## Al-terminated L12 Al3Sc(100) with one adsorbed F atom per cell, 134 Å² surface cell
DFT-r2SCAN results
average Al-F bonding distance, added atoms to substrate atoms: 1.88 Å

## Al-terminated θ-CuAl2(110) with 8.0 F atoms per nm², deposited at random and annealed, mean of 2 samples, cut with its top layer 1.35 Å above the next (Al) layer, termination variant 1, 163 Å² surface cell
DFT-r2SCAN results
average Al-F bonding distance, added atoms to substrate atoms: 1.82 Å